| formula | case | functional | remark | ²⁹Si Fermi contact term [MHz] | ²⁹Si anisotropic HFCC A_aniso (A∥ = A_iso + 2A_aniso) [MHz] |
|---|---|---|---|---|---|
| Si (silicon) | Os at an interstitial site, charge 0, spin 1, about Td symmetry, nucleus: Si with 4 Si at 2.32 to 2.39 Å and 1 Os at 2.45 Å, 2.45 Å from the atom with the most spin, mean of 4 alike | DD-PBE0 on HSE06 geometries | the isotropic part lacks core polarization | -8.21 | 4.89 |